Computed values

| compound | space group | functional | remark | electron band mass [m₀] |
|---|---|---|---|---|
| Cs2NbO3F | I4mm | vdW-DF3-opt1 | - | 0.44 |
| Ag2AuTlTiTe4 | P-42m | optB88-vdW | - | 1.21 |
| ordered MgMnSe0.5Te1.5 | P-4m2 | optB88-vdW+SOC | not the ground state; doubtful: the gap is so narrow that the bands may be inverted | 3.29 |
| Na2AgAsSe4 | I-4 | r2SCAN+D3(BJ) | - | 2.93 |
| Rb3BrI2 | P-3m1 | N12 | - | 0.36 |
| Li2PbGeTe2SSe | Cm | optPBE-vdW | doubtful | 0.66 |
| LiHfNO | Pmmn | DFT (LDA) | - | 0.57 |
| Sr4Ga6O12Te | I-43m | DFT (r2SCAN) | - | 0.37 |
| KTiF5 | Immm | SG4 | doubtful | 3.99 |
| Ca4AsP11 | P1 | DFT-PBEsol | - | 0.44 |
| ordered AlAs0.25Sb0.75 | Amm2 | DFT-PBEsol | - | 0.11 |
| KScZr2O6 | Imm2 | hybrid DFT (HSE06) | - | 1.43 |